{"compound": "rutile GeO2", "space_group": "P4_2/mnm", "system": "+2.25% shear strain between [110] and [001]", "method": "rigid-ion Morse (force field)", "E_strain [meV/atom]": 2.511, "shearing stress [GPa]": 3.806}